Simulation summary

When AgZnSi3As5 (P1, triclinic) is calculated with r2SCAN, the net magnetization is 0.00 Bohr magnetons per atom.
We ran r²SCAN+rVV10 on Li5PO (Pnma) and found that its V/N is 11.5 A^3/atom.
When CuMnVO6 (P21/m, monoclinic) is calculated with r²SCAN+U, the density is 4.12 g/cc and the E_compound − E_competing phases is 143 meV per atom.
Measurements on LiYF4 (I41/a) find a density of 3.95 g/cm³ (scheelite, single crystal). We ran r2SCAN on scheelite YLF and found that its density is 4.00 g/cc, its E_compound − E_competing phases is -10 meV per atom and its E_coh is 5.59 eV atom⁻¹.
We ran r²SCAN+rVV10 on Cs2PtBr5 (P4/mmm, tetragonal) and found that its formation energy per atom is -1.26 eV atom⁻¹.
We ran PBE on VZn (Pm-3m, cubic) and found that its density is 6.84 g/cc, its E_compound − E_competing phases is 233 meV per atom, its E_coh is 3.06 eV atom⁻¹ and its D(EF) is 1.36 per eV per atom.
We ran r2SCAN on Li2AlRhS4 (P2/c, monoclinic) and found that its V/N is 15.8 A^3/atom.
When manganese(III) hydroxide (Mn(OH)3) (P1, triclinic) is calculated with r²SCAN+rVV10, the density is 3.40 g/cc, the E_compound − E_competing phases is 31 meV per atom and the E_coh is 4.15 eV atom⁻¹.